LiLa₂BiO₆ (space group No. 14), ion: Cu, by: interstitial, directions: 1 | r²SCAN (on a learned potential's structures, which DFT didn't relax again where its forces were small, with any size correction from that potential's own relaxations) | copper interstitial migration energy along the most favorable pathway: 1.25 eV
Pb₄Zr₃TiO₁₂ (space group No. 6) | r²SCAN (on a learned potential's structures, which DFT didn't relax again where its forces were small, with any size correction from that potential's own relaxations) (remark: here with no correction for the supercell's size) | copper interstitial migration energy along the most favorable pathway: 0.86 eV
YWN3 (space group R3c), ion: Cu, by: interstitial, directions: 1 | r²SCAN (on a learned potential's structures, which DFT didn't relax again where its forces were small, with any size correction from that potential's own relaxations) (remark: here with no correction for the supercell's size) | copper interstitial migration energy along the most favorable pathway: 0.89 eV
BaBeGeO₄ (space group No. 159), ion: Cu, by: interstitial, directions: 1 | r²SCAN (on a learned potential's structures, which DFT didn't relax again where its forces were small, with any size correction from that potential's own relaxations) | copper interstitial migration energy along the most favorable pathway: 1.53 eV